Calculated properties

Measurements on Zr on C (diamond) find a Schottky barrier for holes of 0.9 eV (single crystal, (100) face, p-type, oxygen-terminated surface, 2 A Zr, UPS).
Task: estimate the r2SCAN+rVV10 with HSE06 band edges result for hexagonal Zr (0001) on a cubic C (110) substrate, coincidence cell 4 (remark: this method failed a lab check: a barrier's change between two metals on one substrate).
Answer: electron barrier height 4.43 eV and hole barrier height 0.875 eV

Q: What does DFT (r2SCAN) give for tetragonal tantalum antimonide Ta₅Sb₄ (No. 87)?
A: The elastic shear modulus is 59 GPa and the Young's modulus of elasticity is 150 GPa.

Q: What does r2SCAN+rVV10 with HSE06 band edges give for the hexagonal K₃Sb (0001)/hexagonal Al₅C₃N (0001) heterointerface?
A: The ΔE_v (K₃Sb relative to Al₅C₃N) is 2.09 eV and the ΔE_c (K₃Sb relative to Al₅C₃N) is 0.660 eV.

Task: estimate the r2SCAN+rVV10 with HSE06 band edges result for the tetragonal Na₂HgO₂ (001)/hexagonal MoSe₂ (0001) heterointerface.
Answer: ΔE_v (Na₂HgO₂ relative to MoSe₂) 0.255 eV and ΔE_c (Na₂HgO₂ relative to MoSe₂) 1.64 eV